Computed values

We ran HSE06 on tetragonal Ba2InO3Br (P4/nmm) (+1% biaxial strain in the (001) plane) and found that its calculated smallest direct gap is 3.708 eV.

We ran HSE06 on monoclinic ordered Mo0.75W0.25O3 (Cm) (-1.2% biaxial strain in the (001) plane) and found that its calculated smallest direct gap is 2.101 eV.